DFT results

Q: What does r2SCAN on HSE06 geometries give for B on C's site next to interstitial O in 4H-SiC [P63mc] (4H polytype, charge 0, spin 1/2, on the hexagonal site of C, about Cs symmetry, nucleus: C with 4 Si at 1.86 to 1.90 Å, 3.0 Å from the atom with the most spin, mean of 2 alike) (remark: this charge is never the stable one; in a test radical the isotropic part was over 25% off the all-electron value)?
A: The isotropic ¹³C hyperfine coupling a is 20.3 MHz and the axial ¹³C hyperfine coupling b (A∥ = a + 2b) is 3.54 MHz.